Task: estimate the r2SCAN, of the electrons alone, at long wavelengths result for NaIOF2 [Cmcm].
Answer: refraction index 1.815 and birefringence 0.697

Q: What does r2SCAN, of the electrons alone, at long wavelengths give for Rb2HgO2 [R-3m]?
A: The refraction index is 1.595 and the birefringence is 0.224.

Experimentally, KAlO2 (cubic, Fd-3m) has a refractive index of 1.603 (single crystal, at 589 nm).
Task: estimate the r2SCAN, of the electrons alone, at long wavelengths result for KAlO2 [I-42d].
Answer: refraction index 1.607 and birefringence 0.006

Q: What does r2SCAN, of the electrons alone, at long wavelengths give for PbGeBr2Cl2 [Pm]?
A: The refraction index is 2.042 and the birefringence is 0.327.